First-principles data

According to DFT-PBEsol, a neutral Zr monovacancy (site 2 of 2) in Zr6C3O2 (space group C2/m) (33-atom supercell, referenced to the pure elements) has a formation energy E_f of 4.40 eV.
At the DFT-PBEsol level, a neutral Hg monovacancy (site 2 of 3) in Hg5O4Br2 (space group Ibam) (44-atom supercell) shows an average outward displacement of the defect's nearest neighbors of 0.093 Å and a maximum host-atom displacement of 0.885 Å.
According to TPSSh, BaPbMgF6 (space group Cmcm) has a calculated energy gap of 6.12 eV.
According to DFT-HSE06, Y2PoTe (space group P4/mmm) has a calculated energy gap of 0.00 eV.